Task: estimate the r2SCAN+rVV10 result for tetragonal Ru₂Si₃ (P4̄c2).
Answer: ΔHf -0.60 eV per atom

Task: estimate the DFT-r2SCAN result for intermetallic Lu₃Ni₈Al (101̄2) (P6₃/mmc) (spin-restricted).
Answer: work function φ 3.71 eV

Task: estimate the DFT-r2SCAN result for intermetallic Pt₃Al (211) (Pm3̄m).
Answer: work function φ 5.00 eV

Q: What does the study of adsorption in the RPA (on RPBE's orbitals and structures) give for the (001) surface of Pd4Au3Pb (I4/mmm)?
A: The RPA energy of H at the top site relative to its most stable non-top site is 0.66 eV.

Task: estimate the r2SCAN+rVV10 result for the dysprosium bismuth selenide DyBiSe₃ (R3m).
Answer: volume 28.4 Å³ per atom

Task: estimate the DFT-r2SCAN result for high-temperature hexagonal BaAl₂O₄.
Answer: bulk modulus B 94 GPa

Task: estimate the DFT-r2SCAN result for SrCa3Mg4Si8O24 (P2).
Answer: total magnetic moment per atom 0.00 μB/atom

Task: estimate the DFT (LDA) result for the (110) surface plane of tungsten silicide W₃Si₄ (I4/mmm).
Answer: work function φ 4.70 eV

Q: What does r2SCAN+rVV10 give for the (112̄0) surface plane of palladium bismuth antimonide Pd₂BiSb (P6̄m2)?
A: The surface energy γ is 0.97 J/m².

Task: estimate the DFT-r2SCAN result for intermetallic NaAl₁₂ (100) (I4/mmm).
Answer: surface energy γ 0.83 J/m²

Q: What does r2SCAN+rVV10 give for CaCoOS (P6₃mc) (along: 2 1 0)?
A: The ideal tensile strength is 16.4 GPa and the tensile strain at maximum stress is 26 %.

Q: What does DFT-r2SCAN give for Ga₅As₃Te₃ (133̄) (Cm)?
A: The surface energy γ is 0.56 J/m².

Task: estimate the DFT-r2SCAN result for the zirconium tin boride Zr₅Sn₃B (P6₃/mcm).
Answer: crystallographic density Dx 7.40 g/cm3, E_hull (compound itself excluded from the hull) -32 meV/atom, atomisation energy per atom 5.68 eV per atom and density of states at the Fermi level 0.54 per eV per atom

Task: estimate the DFT-r2SCAN result for ZrTaCN (001) (P4/mmm) (slab: large).
Answer: E_ads(H) from r2SCAN -0.277 eV

Task: estimate the DFT-r2SCAN result for Ta2Mo (I4/mmm).
Answer: bulk modulus B 223 GPa

Task: estimate the r2SCAN+rVV10 result for the (11-20) surface of MgHgSeS (R3m).
Answer: valence band maximum below the vacuum level 5.72 eV

Q: What does DFT-r2SCAN give for La4Ru (I41/amd)?
A: The bulk modulus B is 31 GPa.

Task: estimate the DFT-r2SCAN result for Sr6Mn3FeO14 (Amm2).
Answer: volume 12.1 Å³ per atom

Task: estimate the phonons alone in r2SCAN, at 300 K result for the scandium zirconium nitride ScZrN₂ (P4/mmm).
Answer: electron mean free path λ at room temperature (r2SCAN) 10.7 nm

Task: estimate the DFT-r2SCAN result for the copper gallium sulfide CuGa₅S₈ (F4̄3m).
Answer: total magnetic moment per atom 0.00 μB/atom

Task: estimate the DFT-r2SCAN result for the (111̄) surface plane of zirconium nitride Zr₈N₅ (C2/m).
Answer: surface energy γ 2.07 J/m²

Task: estimate the DFT-r2SCAN result for Mg₂Si₂As₃P (C2).
Answer: ΔHf -0.45 eV per atom

Q: What does DFT-r2SCAN give for the (0001) surface plane of zirconium oxide Zr₃O (P6₃22) (remark: on the Zr side of (0001), next to Zr)?
A: The r2SCAN activation energy for dissociation of adsorbed NH₃ is 0.39 eV, the energy of the NH₃ dissociation transition state with the r2SCAN functional is -0.66 eV and the final-state energy for NH₃ dissociation onto adjacent sites (r2SCAN) is -2.78 eV.

Task: estimate the DFT-r2SCAN result for Sc5Ir3 (P63/mcm).
Answer: total magnetic moment per atom 0.00 μB/atom

Q: What does DFT-r2SCAN give for Si₂(CN₂)N₂ (Aea2)?
A: The crystallographic density Dx is 2.23 g/cm3, the E_hull (compound itself excluded from the hull) is 85 meV/atom and the atomisation energy per atom is 5.93 eV per atom.

Task: estimate the r2SCAN+U result for the scandium molybdenum oxide ScMoO₄ (P2/c).
Answer: volume 11.3 Å³ per atom

Task: estimate the DFT-r2SCAN result for ZnGaON (Pmc2₁).
Answer: theoretical electronic band gap 1.67 eV

Task: estimate the band alignment (HSE06, as a correction to r2SCAN+rVV10) result for the (010) surface of PbUO4 (Pbcm) (against: TiO2).
Answer: electron injection barrier from rutile TiO₂ calculated with HSE06 2.06 eV, HSE06 hole injection barrier from rutile TiO₂ -2.39 eV and min(CBO, VBO) with respect to rutile TiO₂ (HSE06) -2.39 eV

Q: What does DFT-PBEsol give for the zirconium carbide Zr₄C₃ (C2/m)?
A: The volume is 14.5 Å³ per atom.

Q: What does DFT-r2SCAN give for HfGeO4 (I41/amd)?
A: The crystallographic density Dx is 7.52 g/cm3, the E_hull (compound itself excluded from the hull) is 20 meV/atom and the atomisation energy per atom is 6.41 eV per atom.

Q: What does r2SCAN, against HSE06's band edges give for interstitial S (Sᵢ) in yttrium scandium oxide YScO₃ (Ibca)?
A: The donor level below the CBM is 3.27 eV, the acceptor level above the VBM is 2.61 eV and the deepest defect level measured from the nearest band edge is 2.61 eV.

Task: estimate the DFT-r2SCAN result for the (051) surface plane of lutetium iron telluride Lu₇Fe₂Te₂ (Imm2) (spin-restricted).
Answer: surface energy γ 0.92 J/m²